Q: What does RPBE give for one Ni adatom on strained Au(111) (εxx = εyy = +3%) (remark: the same calculation in r2SCAN+rVV10 missed its lab check on metal adatoms; functionals disagree on its spin)?
A: The Ead, free-atom reference (negative for exothermic adsorption) is -2.678 eV.

Task: estimate the DD-PBE0 on HSE06 geometries result for an Au–Mn defect pair (Au_{Si}–Mn_{i}) in Si (charge -1, spin 5/2, about C3v symmetry, nucleus: Au with 4 Si at 2.33 to 2.43 Å and 1 Mn at 2.52 Å, part of the defect, 2.52 Å from the atom with the most spin) (remark: sensitive to the k-mesh).
Answer: net spin within the atom's Voronoi cell 0.068 electrons

Q: What does r2SCAN+rVV10 + harmonic transition-state theory on rescaled r2SCAN geometries and vibrations give for migration of the Cl interstitial in Ag (Fm-3m) (remark: not checked against measurements; most of the impurity would be trapped at vacancies, so a measured diffusivity would be lower)?
A: The log10 diffusivity (m²/s, T = 100 °C) is -10.5, the log10 diffusivity (m²/s, T = 400 °C) is -8.7, the log10 diffusivity (m²/s, T = 800 °C) is -7.8, the activation energy for diffusion from the Arrhenius slope at 400 °C is 0.30 eV and the log10 of the diffusion pre-exponential factor D0 (m²/s) at 400 °C is -6.4.

Task: estimate the HSE06 on r2SCAN geometries result for an O atom (bonded to 2 In and 1 Ga; 3.10 Å from the defect) at interstitial H (charge -1; as a hydroxyl; nearest metals Ga at 2.5 Å, In at 2.7 Å, Ga at 2.7 Å, In at 2.9 Å and Ga at 3.1 Å) in amorphous In-Ga-Zn oxide (In:Ga:Zn = 3:1:1) (remark: such values missed their lab check; a learned potential made the glass; it may ionize in a larger cell; metals trap two of the electrons, and in HSE06 such forms are almost never as stable as charge +1; includes a lasting rearrangement of the glass).
Answer: ¹⁷O quadrupolar coupling constant C_Q 4.18 MHz

Task: estimate the HSE06 ΔSCF on r2SCAN+rVV10 geometries result for a C atom (bonded to H, C and S; one of 2 alike) of intact adsorbed thiophene on pristine anatase TiO2(101) (coverage 0.86 per nm²) (remark: not checked against measurements).
Answer: core-level C 1s binding-energy shift (relative to C bonded to H, C and S in gaseous thiophene) -0.45 eV

Task: estimate the r2SCAN on HSE06 geometries result for a Fe–Sn defect pair (Fe_{Ga}–Sn_{Ga}) in GaN (charge 0, spin 2, about Cs symmetry).
Answer: N↑ − N↓ summed over all Fe atoms 3.55 electrons, N↑ − N↓ summed over all Ga atoms 0.08 electrons, N↑ − N↓ summed over all N atoms 0.38 electrons and N↑ − N↓ summed over all Sn atoms 0.00 electrons

Q: What does harmonic transition-state theory on r2SCAN+rVV10//rev-vdW-DF2 give for the reaction Rh(acac)(CO)2* → Rh(CO)2* + acac* on Rh(211) precovered with 1.7 acac per nm² (1.78 nm² cell, acac: acetylacetonate) (remark: the same calculation in rev-vdW-DF2 missed its lab check on clean surfaces' barriers; any barrier to entering the layer is left out; the slab's lower magnetic state isn't used; may be too fast, as any rise to the separated fragments isn't counted)?
A: The decadic logarithm of the reactive sticking coefficient at 300 °C in the absence of blocking by the layer is 0.0.

Task: estimate the ωB97M-V/SMD//B3LYP-D4 result for the first transition structure for hydrolytic scission of the Si-O bond of Si(OH)2F-OSiH3, a molecular model of SiO2, in water (2 further explicit waters, in pure water, associative path; at this point: Si-O forms).
Answer: Si-O WBO (bond to leaving group) 0.72, partial charge on the central Si from IAO population analysis 1.96 e, intrinsic atomic orbital (IAO) charge of the departing oxygen -1.02 e and Si-O Wiberg bond order (forming bond) 0.21